Computed values

Within RPBE//rev-vdW-DF2, the reaction Ru(CH2CHCH2)2(cod)* → Ru(CH2CHCH2)(cod)* + CH2CHCH2* on Ru(0001) precovered with 7.5 O per nm² (1.59 nm² cell, cod: 1,5-cyclooctadiene) (remark: the saddle is mainly another motion than the bond's breaking; the reactant is unbound in this method, so this means little) is found to have an activation energy from the adsorbed reactant of 0.99 eV.